Simulation summary

Task: estimate the PBEsol result for the band of the Si-Si stretch of SiH3 bonded to Si (mixed with the motion of the slab's own bonds; Si-Si stretch of SiH2 bonded to two Si; one mode per cell) at the reacting site after the step Si2H6(g) → Si2H5* + H* (at two bonded surface atoms (bare Si and bare Si)) on otherwise H-terminated Si(110) (1.3 nm² surface cell) (remark: not checked against measurements; the product may have lower forms; less sure, as it couples to atoms that were held).
Answer: IR intensity per cell from the dynamic dipole normal to the surface 0.1 km/mol

Task: estimate the PBEsol result for the band of the Si-O stretch of OH bonded to Hf and Si (mixed with the motion of the slab's own bonds; one mode per cell) at the reacting site before the step O-HfCl3* + H2S → O-HfCl2(SH)* + HCl (earlier: HfCl4 binds at O-H and loses Cl as HCl) on α-cristobalite SiO2(101) with 4.9 single silanols per nm² (1.6 nm² cell) (remark: not checked against measurements; less sure, as it couples to atoms that were held).
Answer: IR intensity per cell from the dynamic dipole normal to the surface 47 km/mol